Computed values

Be-doped polar orthorhombic Hf₀.₅Zr₀.₅O₂ (Pca2₁) with Be on 3.12% of cation sites and charge-compensating vacancies on 1.56% of O sites, (001) film, εxx = εyy = +2%, single SQS cell (Zr₁₆Hf₁₅BeO₆₃)
functional: r²SCAN+rVV10
avg. polar displacement of anions vs. ideal fluorite lattice sites: 0.213 Å